Calculated properties

BaGa6Ni4 (space group P-6m2, No. 187) by r²SCAN -> avg. Bader vol. (Ba) 23.0 Å^3, avg. Bader vol. (Ni) 14.4 Å^3, avg. Bader vol. (Ga) 15.3 Å^3
Y2Ir3GaSi4 (space group P-4m2) by r²SCAN -> avg. Bader vol. (Y) 14.6 Å^3, avg. Bader vol. (Ir) 25.2 Å^3, avg. Bader vol. (Ga) 14.7 Å^3, avg. Bader vol. (Si) 12.3 Å^3
Eu4Ge3Si (space group Pmm2) by r²SCAN -> avg. Bader vol. (Eu) 22.4 Å^3, avg. Bader vol. (Ge) 29.4 Å^3, avg. Bader vol. (Si) 28.7 Å^3
As2Cs4PdS8 (space group P-1, No. 2) by r2SCAN+rVV10 -> avg. Bader vol. (Cs) 37.8 Å^3, avg. Bader vol. (Pd) 19.9 Å^3, avg. Bader vol. (As) 14.4 Å^3, avg. Bader vol. (S) 32.9 Å^3
C4SSr5 (space group Cm, No. 8) by r²SCAN -> avg. Bader vol. (Sr) 25.6 Å^3, avg. Bader vol. (C) 21.0 Å^3, avg. Bader vol. (S) 37.0 Å^3
BaBON (space group P21/c) by r²SCAN -> avg. Bader vol. (Ba) 24.2 Å^3, avg. Bader vol. (B) 2.1 Å^3, avg. Bader vol. (O) 16.4 Å^3, avg. Bader vol. (N) 16.9 Å^3
Br5In2Sc (space group C2/c, No. 15) by r2SCAN+rVV10 -> avg. Bader vol. (Sc) 10.4 Å^3, avg. Bader vol. (In) 29.6 Å^3, avg. Bader vol. (Br) 34.8 Å^3
Ga4IrSc5 (space group P4/mmm, No. 123) by r²SCAN -> avg. Bader vol. (Sc) 11.6 Å^3, avg. Bader vol. (Ir) 26.1 Å^3, avg. Bader vol. (Ga) 24.5 Å^3
MgO6TeTi (space group P-31c, No. 163) by r²SCAN -> avg. Bader vol. (Mg) 5.2 Å^3, avg. Bader vol. (Ti) 6.8 Å^3, avg. Bader vol. (Te) 8.3 Å^3, avg. Bader vol. (O) 13.4 Å^3
IrGaGe (space group F-43m) by r²SCAN -> avg. Bader vol. (Ir) 22.3 Å^3, avg. Bader vol. (Ga) 13.3 Å^3, avg. Bader vol. (Ge) 15.7 Å^3
Nb2Co4P3 (space group P-62m) by r²SCAN -> avg. Bader vol. (Nb) 12.7 Å^3, avg. Bader vol. (Co) 10.4 Å^3, avg. Bader vol. (P) 13.8 Å^3
ClIn2Te (space group Pmmn, No. 59) by r2SCAN+rVV10 -> avg. Bader vol. (In) 26.4 Å^3, avg. Bader vol. (Te) 38.5 Å^3, avg. Bader vol. (Cl) 29.0 Å^3
SSeSn (space group P63mc, No. 186) by r2SCAN+rVV10 -> avg. Bader vol. (Sn) 15.5 Å^3, avg. Bader vol. (Se) 30.4 Å^3, avg. Bader vol. (S) 28.4 Å^3
AgMg2Pt2Sc5 (space group P4/mbm, No. 127) by r²SCAN -> avg. Bader vol. (Sc) 13.8 Å^3, avg. Bader vol. (Mg) 16.9 Å^3, avg. Bader vol. (Pt) 39.4 Å^3, avg. Bader vol. (Ag) 35.2 Å^3
AgAl3Mg2 (space group R-3m, No. 166) by r²SCAN -> avg. Bader vol. (Mg) 6.9 Å^3, avg. Bader vol. (Ag) 29.8 Å^3, avg. Bader vol. (Al) 21.9 Å^3
La2Ni5Zn5 (space group Pmmm) by r²SCAN -> avg. Bader vol. (La) 21.1 Å^3, avg. Bader vol. (Ni) 14.4 Å^3, avg. Bader vol. (Zn) 14.9 Å^3
BaGe2In4 (space group P42/mnm, No. 136) by r²SCAN -> avg. Bader vol. (Ba) 29.1 Å^3, avg. Bader vol. (In) 26.1 Å^3, avg. Bader vol. (Ge) 28.0 Å^3
Al3Hf2 (space group Fdd2, No. 43) by r²SCAN -> avg. Bader vol. (Hf) 17.1 Å^3, avg. Bader vol. (Al) 18.5 Å^3
ClEuHO (space group P63mc, No. 186) by r²SCAN -> avg. Bader vol. (Eu) 19.9 Å^3, avg. Bader vol. (O) 17.5 Å^3, avg. Bader vol. (H) 2.7 Å^3, avg. Bader vol. (Cl) 31.8 Å^3
Ir2Sb2TiZr (space group Pm, No. 6) by r²SCAN -> avg. Bader vol. (Zr) 14.1 Å^3, avg. Bader vol. (Ti) 10.9 Å^3, avg. Bader vol. (Ir) 24.9 Å^3, avg. Bader vol. (Sb) 23.3 Å^3
Ir4SrZn8 (space group I4/mmm, No. 139) by r²SCAN -> avg. Bader vol. (Sr) 16.4 Å^3, avg. Bader vol. (Ir) 20.7 Å^3, avg. Bader vol. (Zn) 13.5 Å^3
BaO4Yb2 (space group Pnma, No. 62) by r²SCAN -> avg. Bader vol. (Ba) 21.8 Å^3, avg. Bader vol. (Yb) 12.4 Å^3, avg. Bader vol. (O) 14.5 Å^3
Na3O12Ta4Yb (space group Pm, No. 6) by r²SCAN -> avg. Bader vol. (Na) 8.1 Å^3, avg. Bader vol. (Yb) 13.5 Å^3, avg. Bader vol. (Ta) 9.3 Å^3, avg. Bader vol. (O) 13.5 Å^3
CuI3Tl2 (space group Pnnm, No. 58) by r2SCAN+rVV10 -> avg. Bader vol. (Tl) 30.4 Å^3, avg. Bader vol. (Cu) 14.3 Å^3, avg. Bader vol. (I) 41.9 Å^3
CdCs3F9Mg2 (space group P-3m1, No. 164) by r²SCAN -> avg. Bader vol. (Cs) 28.2 Å^3, avg. Bader vol. (Mg) 4.8 Å^3, avg. Bader vol. (Cd) 14.0 Å^3, avg. Bader vol. (F) 14.0 Å^3
Ag2Mg5Y (space group Immm, No. 71) by r²SCAN -> avg. Bader vol. (Y) 19.9 Å^3, avg. Bader vol. (Mg) 12.0 Å^3, avg. Bader vol. (Ag) 46.8 Å^3
In3PtTi12 (space group P4/mmm, No. 123) by r²SCAN -> avg. Bader vol. (Ti) 14.6 Å^3, avg. Bader vol. (Pt) 28.5 Å^3, avg. Bader vol. (In) 28.3 Å^3
TiV14W (space group Cmmm) by r²SCAN -> avg. Bader vol. (Ti) 11.0 Å^3, avg. Bader vol. (V) 13.3 Å^3, avg. Bader vol. (W) 22.2 Å^3
MgPtY (space group Pnma, No. 62) by r²SCAN -> avg. Bader vol. (Y) 16.2 Å^3, avg. Bader vol. (Mg) 6.9 Å^3, avg. Bader vol. (Pt) 40.5 Å^3
cubic Laves phase Al2Ce by r²SCAN -> avg. Bader vol. (Ce) 22.5 Å^3, avg. Bader vol. (Al) 20.6 Å^3
Co3F5O (space group Pmn21, No. 31) by r2SCAN+U -> avg. Bader vol. (Co) 8.7 Å^3, avg. Bader vol. (O) 13.1 Å^3, avg. Bader vol. (F) 12.4 Å^3
MgPoO3 (space group Pnma) by r²SCAN -> avg. Bader vol. (Mg) 4.7 Å^3, avg. Bader vol. (Po) 15.5 Å^3, avg. Bader vol. (O) 13.4 Å^3